DFT results

| crystal | method | remark | result |
|---|---|---|---|
| SiBr3 adsorbed on Mo(111) | RPBE//rev-vdW-DF2 | the same calculation in rev-vdW-DF2 missed its lab check | formation energy (against HBr(g), SiH4(g) and H2(g)) -4.02 eV |
| Al(CH3)3Cl on Al-terminated Al3Ti(110) | optB88-vdW//rev-vdW-DF2 | the same calculation in rev-vdW-DF2 missed its lab check | formation energy (against Al(s), CH4(g), HCl(g) and H2(g)) -0.43 eV |